Simulation summary

| compound | case | method | remark | result |
|---|---|---|---|---|
| (Ba, Zr) co-substituted perovskite CaTiO3 (4 Ba on Ca sites and 4 Zr on Ti sites per 8 formula units) | stress-free P1 structure, one SQS configuration | DD-PBE0 on r2SCAN+rVV10 geometries | not checked against measurements | theoretical band-gap energy 4.35 eV |
| noncentrosymmetric orthorhombic Pca2₁ polymorph of Hf0.5Zr0.5O2 | on a (101) polar-phase template at 0% epitaxial strain, in its own energetically favored orientation, one Hf16Zr16O64 quasirandom configuration | PBEsol | not checked against measurements | theoretical band-gap energy 4.03 eV |
| layered hexagonal GaN co-doped with 8.33 cat% Li and 8.33 cat% Ta, held flat | σ = 0, single SQS configuration, Ga40Li4Ta4N48 | PBEsol | the same calculation in HSE06 missed its lab check | theoretical band-gap energy (counting any defect levels) 1.18 eV |
| wurtzite BeO with Mg on 41.7% of the cation sites | stress-free, one quasi-random Be28Mg20O48 cell, lowest unconstrained path found for polarization reversal in 48 formula units | HSE06 on r2SCAN+rVV10 geometries | the saddle is unconfirmed | theoretical band-gap energy (at the transition state) 6.10 eV |
| Ga-doped polar orthorhombic ZrO2 (Pca2₁) with Ga on 12.5% of cation sites and charge-compensating vacancies on 3.12% of O sites | on a (001) polar-phase template at +2% epitaxial strain, in its own energetically favored orientation, one Zr28Ga4O62 quasirandom configuration | r2SCAN+rVV10 | not checked against measurements; the best-oriented polar phase is strongly distorted | theoretical band-gap energy (counting any defect levels) 4.24 eV |
| Sr-doped polar orthorhombic Hf0.5Zr0.5O2 (Pca2₁) with Sr on 3.12% of cation sites and charge-compensating vacancies on 1.56% of O sites | on a (001) polar-phase template at +1% epitaxial strain, in its own energetically favored orientation, one Zr16Hf15SrO63 quasirandom configuration | HSE06 on r2SCAN+rVV10 geometries | not checked against measurements | theoretical band-gap energy (counting any defect levels) 5.17 eV |
| HfO2 in the tetragonal P42/nmc structure with Y replacing 6.25% of the cations, charge-balanced by vacancies on 1.56% of the O sites | on a (001) polar-phase template at 0% epitaxial strain, in its own energetically favored orientation, one Hf30Y2O63 quasirandom configuration | LDA | not checked against measurements; the tetragonal cell is distorted, and is tetragonal only on average | theoretical band-gap energy (counting any defect levels) 4.29 eV |
| wurtzite AlN with Ca on 8.33% of the cation sites and Ti on 8.33% of the cation sites | (0001) film at 0% biaxial strain, one quasi-random Al40Ca4Ti4N48 cell, uniform polarization reversal through the layered hexagonal structure | HSE06 on r2SCAN+rVV10 geometries | - | theoretical band-gap energy (at the transition state) 2.15 eV |
| antipolar Pbca phase of ZrO2 with Zn and Mo substituted on 6.25% and 6.25% of the cation sites, respectively | σ = 0, single SQS configuration, Zr28Zn2Mo2O64 | r2SCAN+rVV10 | not checked against measurements | theoretical band-gap energy (counting any defect levels) 2.14 eV |
| wurtzite Zn0.67Mg0.33O with La on 4.17% of the cation sites and compensating vacancies on 2.08% of the cation sites | stress-free, one quasi-random Zn29Mg16La2O48 cell | r2SCAN | the same calculation in HSE06 missed its lab check | theoretical band-gap energy (counting any defect levels) 2.11 eV |
| wurtzite AlN co-doped with Ca (16.7% of cation sites) and Ti (16.7% of cation sites) | Al32Ca8Ti8N48 SQS (one configuration), (0001) film strained biaxially by 0%, homogeneous +P to -P or reverse switching through the layered hexagonal structure | HSE06 on r2SCAN+rVV10 geometries | - | theoretical band-gap energy (at the transition state) 1.54 eV |
| Al-doped polar orthorhombic ZrO2 (Pca2₁) with Al on 12.5% of cation sites and charge-compensating vacancies on 3.12% of O sites | on a (111) polar-phase template at 0% epitaxial strain, in its own energetically favored orientation, one Zr28Al4O62 quasirandom configuration | PBEsol | not checked against measurements; the best-oriented polar phase is strongly distorted | theoretical band-gap energy (counting any defect levels) 3.74 eV |
| AbbA BccB-stacked GaSe-type Ga2SSe bilayer, upper layer Se-Ga-Ga-S and lower layer S-Ga-Ga-Se from the bottom | stacking order: bottom → top, anions: uppercase | HSE06 on r2SCAN+rVV10 geometries | not checked against measurements | theoretical band-gap energy 2.67 eV |
| polar o-phase (Pca21) HfO2 containing uncompensated O vacancies at a site concentration of 1.56% | (001) orientation, 0% equibiaxial strain, Hf32O63 simulation cell, homogeneous P reversal via polar/spacer layer role exchange | HSE06 on r2SCAN+rVV10 geometries | - | theoretical band-gap energy (at the transition state) 2.69 eV |
| Ga-doped m-Hf0.75Zr0.25O2 (P21/c), 12.5 cat% Ga, with 3.12% compensating O vacancies | σ = 0, single SQS configuration, Hf21Zr7Ga4O62 | HSE06 | not checked against measurements | theoretical band-gap energy (counting any defect levels) 5.39 eV |
| tetragonal (P42/nmc) HfO2 with Tb on 18.8% of the cation sites and compensating vacancies on 4.69% of the O sites | stress-free, one quasi-random Hf26Tb6O61 cell | HSE06 | not checked against measurements; the tetragonal cell is distorted, and is tetragonal only on average; nearer to cubic than to tetragonal; 4f levels left out | theoretical band-gap energy (counting any defect levels) 5.85 eV |
| wurtzite AlN with B on 8.33% of the cation sites and La on 8.33% of the cation sites | stress-free, one quasi-random Al40B4La4N48 cell, lowest unconstrained path found for polarization reversal in 48 formula units | HSE06 on r2SCAN+rVV10 geometries | - | theoretical band-gap energy (at the transition state) 3.54 eV |
| polar orthorhombic (Pca21) Hf0.5Zr0.5O2 with Ca on 3.12% of the cation sites and Ta on 6.25% of the cation sites | stress-free, one quasi-random Zr15Hf14Ta2CaO64 cell, uniform polarization reversal through the tetragonal structure | HSE06 on r2SCAN+rVV10 geometries | - | theoretical band-gap energy (at the transition state) 5.56 eV |
| polar orthorhombic (Pca21) Hf0.5Zr0.5O2 with Al on 6.25% of the cation sites and F on 3.12% of the anion sites | zero pressure, single Hf15Zr15Al2O62F2 SQS realization, lowest switching path found with all atoms free to move independently, 32 f.u. | HSE06 on r2SCAN+rVV10 geometries | - | theoretical band-gap energy (at the transition state) 5.64 eV |
| bilayer of BiTeI (Te-Bi-I from the bottom) in AbC BcA stacking | stacking order: bottom → top, anions: uppercase | rev-vdW-DF2 | not checked against measurements | theoretical band-gap energy 1.20 eV |
| Pr-doped orthorhombic Pbcn HfO2 with 12.5% of cation sites doped and charge-compensating O vacancies on 3.12% of O sites | σ = 0, single SQS configuration, Hf28Pr4O62 | HSE06 on r2SCAN+rVV10 geometries | not checked against measurements; 4f levels left out | theoretical band-gap energy (counting any defect levels) 5.19 eV |
| antipolar Pbca phase of Hf0.5Zr0.5O2 with Mg and Nb substituted on 6.25% and 12.5% of the cation sites, respectively | σ = 0, single SQS configuration, Hf13Zr13Nb4Mg2O64 | HSE06 on r2SCAN+rVV10 geometries | not checked against measurements | theoretical band-gap energy (counting any defect levels) 4.18 eV |
| Gd-doped antipolar orthorhombic Pbca Hf0.25Zr0.75O2 with 6.25% Gd on the cation sites and 1.56% charge-compensating O vacancies on the O sites | σ = 0, single SQS configuration, Zr23Hf7Gd2O63 | HSE06 on r2SCAN+rVV10 geometries | not checked against measurements; 4f levels left out | theoretical band-gap energy (counting any defect levels) 5.02 eV |
| Al,Sc-codoped m-Hf0.5Zr0.5O2 (P21/c), 3.12% Al and 3.12% Sc per cation site, compensating V_O on 1.56% of O sites | σ = 0, single SQS configuration, Hf15Zr15AlScO63 | r2SCAN | not checked against measurements | theoretical band-gap energy (counting any defect levels) 4.21 eV |
| TiO2:P,N (rutile, 1 P_Ti + 1 N_O in 16 f.u.) | most stable configuration found, cell and ions fully relaxed, Cm symmetry | HSE06 on r2SCAN+rVV10 geometries | not checked against measurements; the rutile cell is partly reconstructed; the rutile cell can't hold a distortion that may lower it | theoretical band-gap energy 3.47 eV |
| monoclinic P21/c ZrO2 co-doped with Si (6.25%) and Sn (6.25%) on the cation sublattice | σ = 0, single SQS configuration, Zr28Si2Sn2O64 | HSE06 on r2SCAN+rVV10 geometries | not checked against measurements; the monoclinic phase is strongly distorted; a more distorted form of the stress-free monoclinic phase is lower | theoretical band-gap energy (counting any defect levels) 5.27 eV |
| GaSe-prototype InS (one layer) over a polar α-In2Se3-prototype In2S3 monolayer | GaSe-type InS on the fourfold side of the polar layer, 1×1 on 1×1, polar layer strained, dipole pointing toward it | HSE06 on r2SCAN+rVV10 geometries | not checked against measurements | theoretical band-gap energy 1.73 eV |
| Sc-doped orthorhombic Pbcn HfO2 with 6.25% of cation sites doped and charge-compensating O vacancies on 1.56% of O sites | on a (001) polar-phase template at -1% epitaxial strain, in its own energetically favored orientation, one Hf30Sc2O63 quasirandom configuration | HSE06 on r2SCAN+rVV10 geometries | not checked against measurements | theoretical band-gap energy (counting any defect levels) 5.44 eV |
| Pca2₁ Hf0.5Zr0.5O2 with 6.25% Ce on the cation sites | on a (001) polar-phase template at +3% epitaxial strain, in its own energetically favored orientation, one Hf15Zr15Ce2O64 quasirandom configuration | HSE06 on r2SCAN+rVV10 geometries | not checked against measurements | theoretical band-gap energy (counting any defect levels) 3.88 eV |
| polar orthorhombic (Pca21) ZrO2 with Al on 6.25% of the cation sites and compensating vacancies on 1.56% of the O sites, with the dopants filling adjacent cation planes in turn, normal to the polar phase's c axis | stress-free, Zr30Al2O63 cell, lowest unconstrained path found for polarization reversal in 32 formula units | HSE06 on r2SCAN+rVV10 geometries | - | theoretical band-gap energy (at the transition state) 5.54 eV |
| antiparallel bilayer of WGe2N4 in AbBcBbA CbBaBbC stacking | stacking order: bottom → top, anions: uppercase | HSE06 on r2SCAN+rVV10 geometries | not checked against measurements | theoretical band-gap energy 1.67 eV |
| carbon-substituted Hf0.5Zr0.5O2 in the antipolar orthorhombic Pbca structure (1.56% of anion sites substituted, compensating vacancies on 1.56% of oxygen sites) | σ = 0, single SQS configuration, Hf16Zr16CO62 | HSE06 on r2SCAN+rVV10 geometries | not checked against measurements | theoretical band-gap energy (counting any defect levels) 3.40 eV |